Simulation summary

When ZnO (wurtzite), Sn content 2.08% of cation sites, compensating cation vacancies 2.08% of cation sites (stress-free, one quasi-random Zn46SnO48 cell) is calculated with DFT (PBEsol) (remark: not checked against measurements; the gap is narrow, which makes responses unsure), the kt² is 9.1 %. We ran DD-PBE0 on HSE06 geometries on B_N in cubic BN (charge +3, spin 1/2, about C1 symmetry) (remark: this charge is never the stable one) and found that its sum of B atomic spin populations is 0.73 electrons and its sum of N atomic spin populations is 0.26 electrons. We ran rev-vdW-DF2 on diffusion of the pair of substitutional S and a vacancy on Ni sites along the coincidence interface of NiAl(110) with two sheets of graphene (matched at 9:20 surface cells, rotated by 30°, graphene strained by 0.8% and -1.2%) (remark: the same calculation in r2SCAN missed its lab check; an idealized interface; a path might leave an antisite behind) and found that its migration energy barrier in the [1-10] direction is 1.74 eV, its minimum migration barrier over directions, relative to the bulk value is -0.79 eV and its migration barrier in the easiest direction minus the bulk's, plus the segregation energy is -3.32 eV. When interstitial O near the a-SiO2/a-InGaZnO4 interface in structure model 2 (6.3 Å into the amorphous InGaZnO4 from interface 2, bonded to 1 Ga + 1 In + 1 Zn at charge +2, bonded to 1 Ga + 1 In + 1 Zn at charge -2, Fermi level at the VBM of amorphous InGaZnO4, against O2 molecules) is calculated with hybrid DFT (HSE06) (remark: one site in one model; the defect moves or rebonds away from this site; its depth differs with its charge; not checked against measurements), the formation energy, charge state -1 is 3.19 eV. When the reaction HCOOH* → HCOO* + H* on Mo(110) precovered with 2.7 CH2CHCH2 per nm² (1.12 nm² cell) is calculated with harmonic transition-state theory on r2SCAN+rVV10//rev-vdW-DF2 (remark: the same calculation in rev-vdW-DF2 missed its lab check on clean surfaces' barriers; further bonds break past the saddle), the log10 k_fwd (s⁻¹) at 200 °C is 10.5, the log10 k_fwd (s⁻¹) at 300 °C is 10.9, the log10 k_fwd (s⁻¹) at 400 °C is 11.3 and the common logarithm of the rate constant of the back reaction in s⁻¹ per site, at 300 °C and unit coverages is -2.4. We ran PBEsol on HSE06 geometries on Ga on As's site next to S on As's site in zinc-blende GaAs (F-43m) (charge 0, spin 1/2, about C1 symmetry, nucleus: Ga with 4 Ga at 2.37 to 2.52 Å, part of the defect and with the most spin) (remark: sensitive to the k-mesh; the isotropic part lacks core polarization) and found that its gallium-69 contact hyperfine constant is -11.1 MHz and its anisotropic part (A∥ − a_iso)/2 of the ⁶⁹Ga hyperfine interaction is 60.5 MHz. We ran r2SCAN with HSE06 band edges on Pt_i in ordered In0.5Al0.5P (#115) (remark: a lower state may be missing; such peaks were too low in GaN) and found that its emission peak energy for radiative electron capture in charge state +1 is 1.36 eV. We ran LAK on r2SCAN geometries on an O atom (of a hydroxyl; neighbours Ga at 2.02 Å (which has 6 O), Zn at 2.08 Å (4 O); H at 0.987 Å; 0.99 Å from the defect) at interstitial H (charge +1; as a hydroxyl; nearest metals Zn at 2.3 Å, Ga at 2.5 Å, Ga at 2.6 Å, In at 2.6 Å and In at 2.9 Å) in amorphous oxide with a metal composition of In:Ga:Zn = 2:1:3 (remark: such values missed their lab check; a learned potential made the glass) and found that its ¹⁷O quadrupolar coupling constant C_Q is -5.22 MHz and its η (EFG) is 0.48. We ran RPBE//rev-vdW-DF2 on O2 adsorbed on Rh(211) with an O precoverage of 7.5 nm⁻² (1.07 nm² cell) (remark: the same calculation in rev-vdW-DF2 missed its lab check on clean surfaces; an adsorbed state may be short-lived; it may split as it lands) and found that its shift in adsorption energy vs. the clean surface (positive if weaker) is 1.00 eV. We ran rev-vdW-DF2 on a HF adsorbate on Si-terminated TaSi2(10-12) bearing 15.7 F atoms nm⁻² (1.53 nm² cell) (remark: the surface itself rearranges; the layer rearranges into a lower form than its reference; the layer has a lower arrangement that the search missed; the search may have missed a lower arrangement of the layer; may include a further rebuilding of the surface) and found that its intramolecular F–H bond length of the adsorbed species is 0.94 Å. We ran r2SCAN-D4/SMD//B3LYP-D4 on the acetic acid-assisted hydrolysis of the Si-N bond of Si(NHSiH3)2(OH)-NHSiH3 (a cluster model of silicon nitride) in aqueous solution (3 further explicit waters, etchant at 1 mol/L, associative path) (remark: this method missed its lab check; the change with temperature is unreliable; ωB97M-V's Si-N barriers are far below those from measured etch rates) and found that its base-10 logarithm of the per-bond Eyring rate in s⁻¹ at 80 °C and an etchant concentration of 1 mol L⁻¹ is 2.8. When the cleavage of the Ge–H bond in the Ge(SiH3)3–H cluster model of SiGe by NH2O⁻ in aqueous solution (3 further explicit waters, etchant at 1 mol/L, associative path) is calculated with ωB97M-V/SMD//B3LYP-D4 (remark: this method missed its lab check; the change with temperature is unreliable; ωB97M-V's barriers for Ge and SiGe are far above those from measured etch rates), the free energy of activation ΔG_act (80 °C, max. rise from reactants or any prior minimum) is 136.0 kJ mol⁻¹ and the base-10 logarithm of the per-bond Eyring rate in s⁻¹ at 80 °C and an etchant concentration of 1 mol L⁻¹ is -7.2. When a bilayer of H-MoSeTe (Se-Mo-Te from the bottom) in AbA CbC stacking (sites lettered from the bottom, anions in capitals) is calculated with HSE06 on r2SCAN+rVV10 geometries (remark: not checked against measurements), the vacuum-aligned VBM at K (upper-side vacuum) is -4.424 eV, the layer-resolved VBM weight (layer 1, numbered bottom to top) is 99 %, the layer-resolved VBM weight (layer 2, numbered bottom to top) is 1 %, the conduction band minimum at K relative to the top vacuum level is -3.372 eV, the layer 1 character of the conduction-band minimum (bottom layer = 1) is 0.00 % and the layer 2 character of the conduction-band minimum (bottom layer = 1) is 100 %. We ran r2SCAN + T-matrix and Boltzmann transport on Ca on C's site in C (Fd-3m) (neutral, 1e20 defects/cm³) (remark: this method missed its lab check; rough, as its electronic state depends on the k-points; sensitive to a small gap between the defect's levels) and found that its phonon thermal conductivity kph at 300 K for a Casimir length of 20 nm is 58.1 W/m-K, its phonon thermal conductivity kph at 300 K for a Casimir length of 100 nm is 141 W/m-K and its phonon thermal conductivity kph at 300 K for a Casimir length of 1000 nm is 243 W/m-K. We ran RPBE on Ru_W at the (114)[1-10] symmetric tilt grain boundary in C11b WSi2 (one solute atom per 0.82 nm²) (remark: not checked against measurements) and found that its segregation energy at the most stable site, relative to a substitutional site in bulk WSi2 (negative = favorable segregation) is -1.21 eV. We ran LAK on r2SCAN geometries on a Zn atom (bonded to 4 O; 3.38 Å from the defect) at interstitial H (charge -1; as a hydroxyl; nearest metals Zn at 2.4 Å, Ga at 2.4 Å, Ga at 2.6 Å, Ga at 2.8 Å and Zn at 3.1 Å) in amorphous oxide with a metal composition of In:Ga:Zn = 1:3:6 (remark: such values missed their lab check; a learned potential made the glass; metals trap two of the electrons, and in HSE06 such forms are almost never as stable as charge +1) and found that its QCC C_Q for Zn-67 is -27.1 MHz. We ran PBEsol on HSE06 geometries on P on In's site next to a vacancy of In in zinc-blende InP (F-43m) (charge 0, spin 1/2, about Cs symmetry, nucleus: P with 4 In at 2.56 to 2.58 Å, 4.07 Å from the atom with the most spin, mean of 2 alike) (remark: a lower, rearranged state exists) and found that its local spin population from Voronoi analysis is 0.046 electrons. When an As vacancy near the interface of Al2O3 on Ga-terminated GaAs(001) (7.6 Å into the GaAs from interface 1, the upper cation-terminated (001) face of GaAs against Al2O3, at a site bonded to 4 Ga) is calculated with HISS (remark: one site in one model; the same calculation in HSE06 missed its lab check), the Et − Ev (+3/+1), GaAs is 0.08 eV and the Et − Ev (+1/-1), GaAs is 0.96 eV. We ran r2SCAN on HSE06 geometries on C on N's site next to Li on Al's site in wurtzite AlN (P63mc) (charge -2, spin 1/2, about C3v symmetry, nucleus: N with 4 Al at 1.87 to 1.94 Å, 2.95 Å from the atom with the most spin, mean of 3 alike) and found that its ¹⁴N nuclear quadrupole coupling constant is 0.15 MHz and its local spin population from Voronoi analysis is 0.036 electrons. When a nearest-neighbor S_C–C_i pair in 4H-SiC (on the hexagonal site of C, net spin 1 μB at charge +1 and 0 μB at charge 0, in a metastable form at charge 0) is calculated with r2SCAN + one-dimensional multiphonon theory with HSE06 coupling (remark: other routes probably dominate; depends on where the coupling is taken; such values missed their lab check badly, and real capture can be far faster), the σn (direct multiphonon, 300 K, q = +1) is 5.3e-18 cm². When a shorted capacitor of wurtzite AlN (0001) between Al(111) electrodes (8 cation planes thick, fcc Al strained to fit the film, abrupt single-domain model, polarized from bottom to top, with one N vacancy in the outermost layer at the top interface, one per 58 Å², neutral cell) is calculated with PBEsol with a finer k-mesh on r2SCAN+rVV10 geometries (remark: not checked against measurements; an electrode reconstructed), the vacancy creation energy referred to N2 at 0 K, with no correction is 3.88 eV. We ran hybrid DFT (HSE06) on Ta_i in C-type Sc2O3 (remark: a lower state may be missing; spin-orbit coupling matters here, and is left out; less sure for a partly filled d or f shell; an unsure finite-size correction; the host's gap may be too narrow; this method missed its lab check) and found that its (+4/+5) level relative to the valence band maximum is 2.73 eV and its (+4/+5) level's depth below the conduction band minimum is 2.98 eV. We ran PBEsol (partly with r2SCAN force constants) + T-matrix and Boltzmann transport on Ba_In in ZnInGaO4 (#160) (ordered model, charge -1, no free-carrier scattering, 1e20 defects/cm³, averaged over directions) (remark: the same calculation in r2SCAN missed its lab check on dopants that give free carriers; the defect's scattering is probably a little low; the real, disordered material conducts heat much less well) and found that its thermal conductivity (lattice part, 200 K) is 28.9 W/m-K, its thermal conductivity (lattice part, 400 K) is 13.3 W/m-K and its thermal conductivity (lattice part, 600 K) is 8.76 W/m-K. When Hf on Y's site next to Zr on Y's site in cubic Y2O3 (Ia-3) (charge +1, spin 1/2, on the Y site with 6 O at a mean 2.28 Å and the Y site with 6 O at a mean 2.28 Å, about C1 symmetry) is calculated with hybrid DFT (HSE06), the sum of Hf atomic spin populations is 0.01 electrons, the sum of O atomic spin populations is 0.39 electrons, the sum of Y atomic spin populations is 0.30 electrons and the sum of Zr atomic spin populations is 0.30 electrons. When the gas-phase silylation Ir(hfac)(CO)2 + SiH4 → Ir(SiH3)(CO)2 + Hhfac (Hhfac: hexafluoroacetylacetone (enol), hfac: hexafluoroacetylacetonate) is calculated with PBE0-D3(BJ)//ωB97X-D3(BJ) (remark: not checked against measurements), the enthalpy of the singlet transition state for step 2 of 2 relative to the separated reactants at 298 K is 61.7 kJ mol⁻¹. We ran DD-PBE0 on HSE06 geometries on Rh_Ga in beta-Ga2O3 (#12) (charge +2, spin 1, on the Ga site with 6 O at a mean 2.00 Å, about Cs symmetry, nucleus: Ga with 6 O at 1.91 to 2.10 Å, 3.12 Å from the atom with the most spin, mean of 2 alike) (remark: the isotropic part lacks core polarization) and found that its gallium-69 contact hyperfine constant is -11.3 MHz and its anisotropic part (A∥ − a_iso)/2 of the ⁶⁹Ga hyperfine interaction is 0.34 MHz. We ran HSE06 on r2SCAN geometries on an O atom (bonded to 4 Zn at 1.92 to 1.99 Å) in amorphous indium zinc oxide with an atomic In:Zn ratio of 1:5 (defect-free, quenched sample 4) (remark: such values missed their lab check; a learned potential made the glass) and found that its ¹⁷O quadrupolar coupling constant C_Q is 2.52 MHz. When the aqueous cleavage of the Si-O bond of Si(OH)3-OC(O)CH3 (a cluster model of deposited SiO2) by F⁻ (3 further explicit waters, etchant at 1 mol/L, associative path) is calculated with DLPNO-CCSD(T)/CBS//B3LYP-D4 plus ωB97M-V/SMD solvation (remark: this method missed its lab check), the Gibbs free energy of association of the separated reactants into the reactant complex at 25 °C is 11.7 kJ mol⁻¹, the relative Gibbs energy of TS1 (Si-F formation, 25 °C, separated reactants taken as zero) is 31.0 kJ mol⁻¹, the ΔG(separated reactants → intermediate adduct) at 25 °C is -9.0 kJ mol⁻¹, the ΔG_TS2 relative to the free reactants (Si-O breaking, T = 25 °C) is -2.9 kJ mol⁻¹ and the product-complex free energy at 25 °C, referenced to the free reactants is -21.1 kJ mol⁻¹. We ran DFT (r2SCAN) on substitutional Re on the Ti site at the maximum of the generalized stacking fault energy (GSFE) curve for 1/3[-12-10] slip on the (10-10) plane in Ti (#194) (remark: this method probably overstates the magnetism) and found that its nearest-neighbor distance of Re on the site nearest the fault plane is 2.514 Å and its nearest-neighbor distance of Re far from the fault is 2.631 Å. We ran DFT (r2SCAN) on brittle cleavage parallel to the (110) crystallographic plane of TaN (#225) (a cut that shares one atomic plane's atoms between the two sides, with N outermost on one side and Ta on the other) (remark: not checked against measurements; in r2SCAN the structure is unstable, or nearly so, even before it's strained; may depend on the slab's thickness; r2SCAN probably overstates the clean faces' magnetism; the clean faces are a reconstruction, which may need heat to form; the slab may have begun to change phase, so it may depend on the thickness; the slab has begun to turn into another phase) and found that its work of cleavage into two relaxed (1×1) surfaces is 2.22 J m-2. We ran G0W0@ωB97X-D3(BJ)//ωB97X-D3(BJ) on gaseous RuI2 (name: ruthenium diiodide) (remark: not checked against measurements) and found that its BE of occupied level 7 (levels counted from the highest, degeneracies grouped) is 10.3 eV, its BE of occupied level 8 (levels counted from the highest, degeneracies grouped) is 10.6 eV, its BE of occupied level 9 (levels counted from the highest, degeneracies grouped) is 11.5 eV, its BE of occupied level 10 (levels counted from the highest, degeneracies grouped) is 12.0 eV, its BE of occupied level 11 (levels counted from the highest, degeneracies grouped) is 12.3 eV and its BE of occupied level 12 (levels counted from the highest, degeneracies grouped) is 12.8 eV. We ran DFT (PBEsol) on the band of the O-H stretch of weakly hydrogen-bonded OH bonded to Si (the lower in wavenumber of 2 such; one mode per cell) at the reacting site after the step O-H* + HfCp2Me2 → O-Hf(C5H5)2Me* + CH4 on hydroxylated (101) face of α-cristobalite SiO2 with 4.9 OH nm⁻² present as single silanols (1.6 nm² cell) (remark: such values missed their lab check in r2SCAN+rVV10; the product may have lower forms) and found that its harmonic vibrational frequency is 3407 cm^-1.